compound & space group & case & method & remark & result & experimental value \\
\hline
silver manganese fluoride (Ag₃MnF₇) & Cm & - & PET-OMat-S (machine-learned potential) & - & lowest zone-center optical phonon frequency (negative if imaginary) 38.08 1/cm & - \\
inverse spinel NiFe2O4 & Imma & - & r²SCAN+rVV10 & - & maximum local spin moment 4.101 μB & NiFe2O4 (Fd-3m): ordered moment = 4.73 μB (for Fe, octahedral site, neutron diffraction) \\
intermetallic BaSrMgPd & R3m & (11-20) slab, 6.9 Å film & TASK & - & work function Φ 2.30 eV & - \\
vanadium sulfide (V₅S₈) & C2/m & Ni incorporated on the vanadium sublattice (Ni(V)) (site 1 of 3), 1 in 10 & r²SCAN & - & mean density of states in a window of roughly ±0.4 eV centred on EF 0.512 states/eV per atom; spin polarization around the Fermi energy 15.31 %; total magnetic moment per cell 9.817 μB; maximum local spin moment 1.619 μB & - \\
intermetallic Y₅Ir₂ & C2/c & (001) slab, 10.6 Å film & HSE & - & mean density of states in a window of roughly ±0.2 eV centred on EF 0.745 states/eV per atom & - \\
Pt2B & Fddd & neutral Pt vacancy, 24-atom cell, B-rich & LAK & doubtful: it includes the strain energy of another functional's geometry & formation energy 0.41 eV & - \\
KVS2O8 & C2/m & - & LDA+U & - & maximum local spin moment 1.837 μB & - \\
N3 P5 Sn4 & R3 & - & HSE & - & mean density of states in a window of roughly ±0.4 eV centred on EF 0.107 states/eV per atom & - \\
gold silver sulfide (AuAgS₄) & P2/c & - & r²SCAN & - & calculated max. energy gap near EF 0.518 eV; calculated energy separation between the highest filled and lowest empty states 0.518 eV & - \\
francium potassium silver phosphide (Fr₃K₂AgP₂) & R-3m & - & GGA-PBEsol & - & electron effective mass m* 0.16 mₑ & - \\
scandium indium nitride (Sc₃InN₄) & Pmmn & Sn incorporated on the Sc sublattice (SnSc) (site 2 of 3), 1 in 12 & r²SCAN & - & substitutional energy 5.35 eV & - \\
potassium tungsten sulfide (K₃WS₄) & I-43m & (001) slab, 7.6 Å film & r²SCAN+SOC & doubtful: it includes the strain energy of another functional's geometry & γ_surf 0.26 J m⁻² & - \\
InBiO2 & R-3m & (11-20) surface, 8.4 Å film & r²SCAN & - & γ_surf 0.94 J m⁻² & - \\
Hf1 S3 Sn1 Te1 & P3m1 & P incorporated on the S sublattice (PS) (site 1 of 3), 1 in 12 & rVV10 & - & mean density of states in a window of roughly ±0.4 eV centred on EF 0.355 states/eV per atom & - \\
MnAl6Si2 & P-62m & (10-10) surface, 11.8 Å film & optB86b-vdW & - & work function Φ 3.88 eV & - \\
intermetallic Zr₂Ag₂InSn₃ & Fmmm & - & GGA-PBEsol & - & formation energy -0.32 eV/atom & - \\